DFT results

| compound | case | functional | remark | result |
|---|---|---|---|---|
| Ti_Mo in the first atomic plane of stepped Mo(321) | - | BEEF-vdW on rescaled rev-vdW-DF2 geometries | the same calculation in rev-vdW-DF2 missed its lab check on pure metals | ΔE_sub (Ti from Ti(s), Mo to Mo(s)) -0.85 eV; ΔE_seg (this site minus the equivalent site at 4.0 Å depth) -0.03 eV |
| tin substituted for niobium at the 180° domain wall on the (11-20) plane of LiNbO3 (space group R3c) | the Y wall, charge -1, defect at (0, 0, 0) of the non-polar parent's rhombohedral cell, one defect per 82 Å² of wall | r2SCAN+rVV10 | not checked against measurements | domain-wall motion barrier without the defect, for the same wall area 0.212 eV |
| amorphous SiO2 with 4.1 OH per nm² | reaction O-H* + AlMe2(OiPr) → O-AlMe(OiPr)* + CH4 (AlMe2(OiPr) = isopropoxodimethylaluminium) at a full inhibitor layer of bis(dimethylamino)dimethylsilane (bound by SiMe2(NMe2)2 + H* → SiC4H12N* + C2H7N; 2.1 per nm²), 1.45 nm² cell, gas at 10 Pa | transition-state theory on HSE06-D3(BJ)//r2SCAN+rVV10 | not checked against measurements; one patch of a glass that a learned potential made; the slab has a lower form; with estimated vibrations | log10 of the site-normalized net reaction rate in s⁻¹ at 150 °C, with competing channels neglected -2.5; log10 of the site-normalized net reaction rate in s⁻¹ at 250 °C, with competing channels neglected -2.5; log10 of the site-normalized net reaction rate in s⁻¹ at 350 °C, with competing channels neglected -2.5 |
| hexagonal gallium nitride | Sb incorporated on the N sublattice (Sb(N)), charge +1, spin 1/2, about C1 symmetry, nucleus: Sb with 4 Ga at 2.40 to 2.48 Å, part of the defect and with the most spin | PBEsol on HSE06 geometries | - | ¹²¹Sb nuclear quadrupole coupling constant -609 MHz; Voronoi atomic spin population ρ 0.328 electrons |
| B1-TiN(111)/fcc-Al(111) interface with N-terminated TiN | listed from the bottom up, strained by up to 3%, close-packed rows parallel | r2SCAN + Landauer transport | this method missed its lab check on sharp joins of pure metals; an idealized interface | RA product 1.90 fΩ m²; avg. electron reflectance as seen from the bottom TiN side 71.3 %; mean electron reflection probability for incidence from the upper Al 71.2 %; Landauer conductance per unit area 0.3748 ×10¹⁵ S/m² |
| gas-phase reaction SiMe3Cl → SiMe2Cl + Me | - | PBE0-D3(BJ) | - | reactant Si-C distance to the leaving group 1.862 Å; sum of Wiberg-Mayer bond orders to the leaving ligand 0.89; relaxed bond force constant k_relaxed for the bond that dissociates 295 N/m; Bader charge of the leaving ligand in the reactant -0.69 e; bond snapping energy (electronic, unrelaxed fragments) 425 kJ mol⁻¹ |
| (10-10) surface of fluorinated wurtzite-type ZnO, 11.9 F atoms/nm² | ligand transfer F* + SiCl(CH3)3 → Cl* + SiF(CH3)3, which hands Cl to a top Zn atom (originally bonded to 4 F and 1 O), 1.34 nm² cell | ωB97M-V//r2SCAN+rVV10 | not checked against measurements; the surface is metastable, as it has a lower form | E_ads of the reactant prior to reaction (more negative = stronger binding) -0.69 eV; ΔE_r from isolated reactants to desorbed products -0.91 eV; energy of the adsorbed products relative to the separated reactants, before desorption -1.16 eV; desorption energy of the product molecule 0.25 eV |
| bare (110)-oriented tungsten surface | Cl atom (in Cl4Ta; bonded to Ta) of reacted TaCl5 (split into Cl4Ta (on W) and Cl (on W)), coverage 0.88 per nm² | r2SCAN on r2SCAN+rVV10 geometries | other products may be lower | Cl Bader charge (ground state) -0.57 e; QTAIM charge of Cl in the presence of the core hole, including the hole's charge 0.02 e; ΔN_Bader of the adsorbate (core-hole state minus ground state, overestimates charge transfer) 0.79 |
| bare Pt(111) surface relative to amorphous SiO2 with 4.1 OH nm⁻² | initial uptake of tricarbonyl(trimethylenemethane)ruthenium after the inhibitor butanethiol (100 Pa; a layer with a one-molecule gap in each cell wherever it stays), precursor at 10 Pa | transition-state theory on r2SCAN+rVV10 (no better than guessing on published processes) | this method missed its lab check on sticking probabilities; first steps on ideal surfaces, not a film's selectivity; one patch of a glass that a learned potential made; the limits are for a further step that takes 1 s or no time; the reference surface relaxed to a lower form; the slab has a lower form; this approach missed its lab check on selectivity; uptake on Pt(111) is rough | lower estimate of log10 of the relative uptake rate, Pt(111) vs. SiO2, at T = 150 °C -6.8; lower estimate of log10 of the relative uptake rate, Pt(111) vs. SiO2, at T = 250 °C -5.5; lower estimate of log10 of the relative uptake rate, Pt(111) vs. SiO2, at T = 350 °C -4.7; upper limit of log10(R_Pt(111)/R_SiO2) for uptake at 150 °C 1.0; upper limit of log10(R_Pt(111)/R_SiO2) for uptake at 250 °C 2.3; upper limit of log10(R_Pt(111)/R_SiO2) for uptake at 350 °C 3.9 |
| CH2CHCH2 overlayer on CoSi2(110) with both Co and Si exposed | 1.21 nm² cell | RPBE//rev-vdW-DF2 | not checked against measurements | mean energy of formation per adsorbate from CH4(g) and H2(g) at 7.4 per nm² 4.39 eV |
| GdScO3 with the perovskite structure | (001) film at -1% biaxial strain, space group P21/m, pseudocubic axes a ≤ b, single domain at 0 K and fixed strain | r2SCAN+rVV10 with PBEsol's Born charges and ε∞ | not checked against measurements | lowest principal static k-value 20.6; median eigenvalue of the static permittivity tensor ε_s 25.4; largest principal static dielectric constant 26.0 |
| underdense amorphous InGaZnO4 of density 4.75 g/cm³ | O atom (bonded to 1 In, 1 Ga and 1 Zn at 1.86 to 2.21 Å), defect-free, quenched sample 8 | r²SCAN | such values missed their lab check; a learned potential made the glass | ¹⁷O QCC (C_Q) 5.86 MHz; EFG asymmetry parameter η 0.79 |
| OH neutral loss (GeH3(OH)⁻ → GeH3⁻, gas phase) | - | ωB97M-V//ωB97X-D3(BJ) | not checked against measurements; the ion is at best metastable | fragmentation energy at 0 K 1.85 eV |
| In2O3 in the amorphous phase | O atom (bonded to 3 In; 3.26 Å from the defect) at an O vacancy holding two H (charge +2; as one H on metal and a hydroxyl; the missing O was bonded to 4 In; nearest metals In at 2.1 Å, In at 2.5 Å, In at 2.8 Å, In at 2.9 Å and In at 3.5 Å) | r²SCAN | not checked against measurements; a learned potential made the glass; without the cell's charged background, about 0.2 eV higher per unit of positive charge; with the core hole its sign may differ | O 1s XPS binding energy shift (initial-state approximation) referenced to the mean of all O sites in the defect-free film 0.02 eV; ΔE_B(O 1s, initial state) with respect to the same site in the defect-free cell 0.10 eV |
| wurtzite GaN in which Zn replaces 6.25% of the cations and 2.08% of the N sites are left vacant for charge compensation | stress-free, one quasi-random Ga45Zn3N47 cell, single domain | GGA-PBEsol | the same calculation in r2SCAN+rVV10 missed its lab check | piezoelectric coefficient d33 3.0 pm/V; piezoelectric coefficient d31 -1.5 pm/V; piezoelectric coefficient d15 -3.5 pm/V; thin-film piezoelectric coefficient d33,f along c, substrate-clamped 2.22 pm/V |
| the reaction cyclo[CCCH2CHCHCHCHCH2]* → cyclo[CCCH2CHCHCHCHCH]* + H* on Al/Ir-terminated IrAl(110) | - | optB88-vdW//rev-vdW-DF2 | not checked against measurements | reaction energy E_rxn, non-interacting separate adsorbates 0.18 eV |